DFT results

clean Ru(0001), reaction [C4H7O2]* + HfCp(NMe2)3 → NMe2* + [C4H7O2]Hf(C5H5)(NMe2)2* (HfCp(NMe2)3 = (cyclopentadienyl)tris(dimethylamido)hafnium) at a full inhibitor layer of butanoic acid (bound by nPrCOOH → C4H7O2* + ½ H2; 6.3 per nm²), 1.57 nm² cell
functional: rev-vdW-DF2//r²SCAN+rVV10
remark: not checked against measurements; a surface atom is drawn up, over an unknown barrier; from a constrained structure, not a true saddle; its electronic state is in doubt
transition-state energy relative to the separated reactants: 11.90 eV
ΔE‡ (from the adsorbed state): 12.44 eV

amorphous phase of Si$_3$N$_4$, reaction Si-N + H2 → Si-H + H-N of one molecule with one Si-N bond, at one 1.79 Å bond picked for a low transition state, with the attacked Si bonded to 4 N, and the leaving N to 3 Si at angles of 108° and 123° to the bond
functional: r²SCAN+rVV10
remark: barely checked against measurements; a learned potential made the glass; other bonds change too; probably about 0.2 eV too low, to judge by coupled cluster on molecules
energy of the transition state with respect to the separated reactants (free molecule and glass): 1.50 eV
E$_a$ (from the molecule's lowest state next to the bond): 0.65 eV

amorphous SiO$_2$ surface bearing 4.1 OH groups per nm², reaction O-H* + HfCp(OMe)3 → O-Hf(C5H5)(OMe)2* + MeOH (HfCp(OMe)3 = (cyclopentadienyl)trimethoxohafnium) at a full inhibitor layer of (dimethylamino)trimethylsilane (bound by SiMe3(NMe2) + H* → SiC3H9* + C2H7N; 2.8 per nm²), less one molecule per cell,, 1.45 nm² cell
functional: rev-vdW-DF2//r²SCAN+rVV10
remark: not checked against measurements; one patch of a glass that a learned potential made; the slab has a lower form
transition-state energy relative to the separated reactants: -0.42 eV
ΔE‡ (from the adsorbed state): 0.18 eV
ΔE$_{TS}$, inhibited minus uninhibited surface, each at its best site: 0.58 eV
ΔE$_r$ for forming the adsorbed products from the non-interacting reactants: -0.93 eV
reaction energy between isolated reactants and isolated products: -0.40 eV

clean W(110), reaction Ta(NMe2)5 → Ta(NMe2)4* + NMe2* (Ta(NMe2)5 = pentakis(dimethylamido)tantalum) at a full inhibitor layer of butanethiol (bound by BuSH → C4H9* + S* + ½ H2; 2.7 per nm²), less one molecule per cell,, 1.48 nm² cell
functional: rev-vdW-DF2//r²SCAN+rVV10
remark: not checked against measurements; from a constrained structure, not a true saddle; the inhibitors move aside, over an unknown barrier
transition-state energy relative to the separated reactants: 0.14 eV
ΔE‡ (from the adsorbed state): 1.23 eV
ΔE$_{TS}$, inhibited minus uninhibited surface, each at its best site: 2.18 eV

clean Cu(111), reaction HfCp(NMe2)3 → C11H22HfN3* + H* (by C-H scission; HfCp(NMe2)3 = (cyclopentadienyl)tris(dimethylamido)hafnium) at a full inhibitor layer of 1-hexyne (bound by BuCCH → C6H9* + ½ H2; 6.1 per nm²), less one molecule per cell,, 1.48 nm² cell
functional: optB88-vdW//r²SCAN+rVV10
remark: not checked against measurements; a surface atom is drawn up, over an unknown barrier; from a constrained structure, not a true saddle
transition-state energy relative to the separated reactants: 2.30 eV
ΔE‡ (from the adsorbed state): 3.25 eV
ΔE$_{TS}$, inhibited minus uninhibited surface, each at its best site: 2.84 eV

amorphous Al2O3 with 7.2 OH per nm², reaction [C5H7O2]* + Mo(NMe2)4 → NMe2* + [C5H7O2]Mo(NMe2)3* (Mo(NMe2)4 = tetrakis(dimethylamido)molybdenum) at a full inhibitor layer of acetylacetone (enol) (bound by Hacac + OH* → C5H7O2* + H2O; 3.6 per nm²), less one molecule per cell,, 1.11 nm² cell
functional: r²SCAN+rVV10
remark: not checked against measurements; a higher saddle may lie on the way; an unconfirmed saddle; one patch of a glass that a learned potential made; the slab has a lower form
transition-state energy relative to the separated reactants: 1.90 eV
ΔE‡ (from the adsorbed state): 2.66 eV

amorphous TiO$_2$ with 4.1 OH per square nanometre, following O-H* + MoOF$_4$ → O-MoOF$_3$* + HF, reaction MoOF3* + H2 → MoHOF2* + HF, 1.46 nm² cell
functional: ωB97M-V//r²SCAN+rVV10
remark: not checked against measurements; one patch of a glass that a learned potential made
transition-state energy relative to the separated reactants: 1.21 eV
ΔE$_r$ for forming the adsorbed products from the non-interacting reactants: 0.58 eV
reaction energy between isolated reactants and isolated products: 1.17 eV
reaction energy for desorption of the gaseous product: 0.59 eV

bare TiN(100), reaction [C5H7O2]* + Zr(NMe2)4 → NMe2* + [C5H7O2]Zr(NMe2)3* (Zr(NMe2)4 = tetrakis(dimethylamido)zirconium) at a full inhibitor layer of acetylacetone (enol) (bound by Hacac → C5H7O2* + ½ H2; 3.4 per nm²), 1.78 nm² cell
functional: r²SCAN+rVV10
remark: not checked against measurements; from a constrained structure, not a true saddle
transition-state energy relative to the separated reactants: 3.17 eV

clean Mo(110), reaction Ru(tmm)(CO)3 → Ru(tmm)(CO)2* + CO* (Ru(tmm)(CO)3 = tricarbonyl(trimethylenemethane)ruthenium) at a full inhibitor layer of bis(dimethylamino)dimethylsilane (bound by SiMe2(NMe2)2 → SiC6H17N2* + ½ H2; 2.0 per nm²), less one molecule per cell,, 1.54 nm² cell
functional: optB88-vdW//r²SCAN+rVV10
remark: not checked against measurements; an unconfirmed saddle; the inhibitors move aside, over an unknown barrier
transition-state energy relative to the separated reactants: -4.34 eV
ΔE‡ (from the adsorbed state): 0.31 eV
ΔE$_{TS}$, inhibited minus uninhibited surface, each at its best site: 0.16 eV

bare noncrystalline HfO$_2$, reaction MoCl5 → MoCl4* + Cl* at a full inhibitor layer of butanethiol (bound by BuSH → C4H9S* + H*; 0.8 per nm²), 1.19 nm² cell
functional: r²SCAN+rVV10
remark: not checked against measurements; from a constrained structure, not a true saddle; its electronic state is in doubt; one patch of a glass that a learned potential made
transition-state energy relative to the separated reactants: -2.21 eV
ΔE‡ (from the adsorbed state): 0.57 eV